formula & symmetry & theory & result \\
\hline
monoclinic Yb2Ta2WGe4 & P2_1/c & r2SCAN & net magnetization 0.00 μ_B/atom \\
rhombohedral Y2GeI2 & R-3m & HSE06 & computed Eg 0.59 eV \\
Li3SbO3 & R-3 & r2SCAN & crystal density 3.49 g cm⁻³; cohesive energy (E_coh) 4.11 eV/atom \\
tetragonal Ca5Cu2Cd & I4/mcm & r2SCAN & net magnetization 0.00 μ_B/atom \\